HSE predicts that interstitial N in monoclinic HfO2 [P21/c] (net spin 0 μB at charge +1 and 1 μB at charge 0, in a metastable form at charge +1) (remark: a lower electronic state was found; one vibration describes it poorly; the host also self-traps holes; such barriers missed their lab check, and real ones can be far lower) has a classical hole trapping barrier from configuration-coordinate potential energy curves, defect charge 0 before capture of 0.04 eV.